DFT results

With r2SCAN, we obtain for the (11-20) surface of HfTa (space group R-3m) (10.6 Å film) a work function of 3.40 eV.